Computed values

1. bixbyite In2O3, vacancy-Zr pair (V_In–Zr_In), charge -1, spin 1/2, on the In site with 6 O at a mean 2.18 Å and the In site with 6 O at a mean 2.19 Å, about C1 symmetry, nucleus: In with 6 O at 2.14 to 2.20 Å, 4.51 Å from the atom with the most spin: PBEsol on HSE06 geometries (remark: this charge is never the stable one) quadrupole coupling eQVzz/h of ¹¹⁵In 143 MHz, net spin on the atom (in its Voronoi cell) 0.001 electrons
2. the reaction Cu(P(CH3)3)(Cp)* → Cu(cyclo[CCHCHCHCH])(P(CH3)3)* + H* on Al-terminated θ-CuAl2(001) precovered with 21.9 Cu per nm², 1.83 nm² cell: rev-vdW-DF2 (remark: the layer has a lower arrangement that the search missed; the surface itself rearranges; the layer is metastable) C-H distance in the transition state (breaking bond) 1.73 Å, magnitude of the transition state's imaginary frequency (rigid slab) 1068 cm-1, net Bader charge on the adsorbate in the transition state -0.30 e, zero-point correction to the forward barrier -0.18 eV
3. GaN (P63mc), interstitial Be at the threading edge (a-type) dislocation, Burgers vector 1/3⟨11-20⟩, line along [0001], glide plane (1-100), core structure: 8 ring, one defect per 10.4 Å of line: r²SCAN distance from Be to its nearest atom (at the core, charge 0) 1.63 Å, Löwdin charge of Be (at the core, charge 0) 1.57 e, distance of its best site from the core's centre (charge 0) 3.4 Å, excess Voronoi volume of its best site in the clean core (charge 0) 4.2 %
4. Si(111) slab with a single H atom adsorbed on every top-layer atom, band of the symmetric Si-C stretch of CH3 bonded to Si (mixed with the bend of SiH bonded to three Si; one mode per cell) at the reacting site after the step Si-H* + SiMe3(NMe2) → Si-SiMe3* + HNMe2, 1.2 nm² cell: rev-vdW-DF2 (remark: the product may have lower forms) mean length of the stretching bonds 1.884 Å